cubic TiC (titanium carbide) (space group Fm-3m), S interstitial migration, kick-out configuration with S in place of C at the energy minimum, taken at the highest saddle for 3D migration, with 2 C and 2 Ti around S; r2SCAN; Bader charge of S -0.10 e; Bader volume of S 11.2 Å³
InP (indium phosphide), S_P-H_i pair, charge 0, atom: S with 4 In at 2.58 to 3.20 Å, part of the defect; r2SCAN; Bader charge of S (ground state) -0.87 e
clean Co(0001) surface, S atom (bonded to 3 Co of the surface) of reacted COS (split into CO (on Co) and S (on Co)), surface coverage 1.19 nm⁻²; r²SCAN on r²SCAN+rVV10 geometries (remark: other products may be lower); Bader charge of S (ground state) -0.59 e; Bader charge of S (with the core hole, counting its charge) -0.52 e; adsorbate's gain of Bader electrons with the core hole (which overstates the charge transfer) 0.94
zinc-blende ZnS(110) at 1 ML H2S (one per top Zn), a third of it split into SH and H, surface S atom (bonded to 2 H; donating an H bond to S; 1.9 Å above the adsorbate-free surface's top heavy atom) beside reacted HCl (split into Cl (on Zn) and H (on S)), surface coverage 0.82 nm⁻²; r²SCAN on r²SCAN+rVV10 geometries (remark: the surface is metastable, as it has a lower form; other products may be lower); Bader charge of S (ground state) -0.04 e; Bader charge of S (with the core hole, counting its charge) -0.05 e
TMS-functionalized α-cristobalite SiO2(101) with 2.4 O-TMS and 2.4 OH per nm², S atom (in Cl2OS; bonded to O and 2 Cl, and to C of the surface) of reacted SOCl2 (turned into CH3Cl2OS (with CH3 from the slab, on Si)), surface coverage 0.61 nm⁻²; r²SCAN on r²SCAN+rVV10 geometries (remark: one of several forms of this termination; other products may be lower); Bader charge of S (ground state) 1.14 e
monoclinic HfO2 (space group P2_1/c), S_O-Sn_Hf pair, charge +2, on the O site with 3 Hf at 2.04 to 2.14 Å, atom: S with 1 O at 1.72 Å and 4 Hf at 2.48 to 3.30 Å, part of the defect; r2SCAN; Bader charge of S (ground state) -0.12 e
molybdenite (MoS2) (space group P6_3/mmc), W_Mo-V_S pair, 2H polytype, at the measured lattice, charge 0, atom: S with 1 W at 2.38 Å and 2 Mo at 2.41 to 2.42 Å, 2.4 Å from the defect; r2SCAN; Bader charge of S (ground state) -0.63 e; change in the Bader charge of S (from the perfect crystal) -0.01 e
bare GaN(10-10) surface, S atom (in F3S; bonded to 3 F, and to N of the surface) of reacted SF6 (split into F3S (on N), F (on N) and 2 × F (on Ga)), surface coverage 1.01 nm⁻²; r²SCAN on r²SCAN+rVV10 geometries (remark: other products may be lower); Bader charge of S (ground state) 2.27 e
GaP (gallium phosphide), N_P-S_P pair, charge +1, atom: S with 4 Ga at 2.43 to 2.52 Å, part of the defect; r2SCAN; Bader charge of S (ground state) -0.88 e
RhAl (space group Pm-3m), S migration by the interstitial mechanism, at the highest saddle for diffusion in three dimensions, S next to 4 Al and 2 Rh; r2SCAN; Bader charge of S -1.46 e; Bader volume of S 15.9 Å³
cubic AuAl2 intermetallic (space group Fm-3m), S interstitial migration, kick-out geometry at rest (S replaces Au, which is ejected), at the highest saddle point of 3D diffusion, nearest neighbours 2 Al + 2 Au, Al host atoms relaxed off their sites; r2SCAN; Bader charge of S -1.25 e; Bader volume of S 22.4 Å³